Computed values

## Rh$_{3}$Cr$_{2}$ (I4/mmm, No. 139)
PBEsol+SOC results
density of states within about 0.2 eV of the Fermi level: 1.428 states/eV per atom
largest spin moment on one atom: 1.836 μB
largest orbital moment on one atom, in size: 0.023 μB

## PtMoS4 (C2/m)
LDA results
density of states within about 0.2 eV of the Fermi level: 0.520 states/eV per atom